Calculations on Sb2S3 [P21/m] with DFT (LDA) yield an electron effective mass of 0.24 m₀.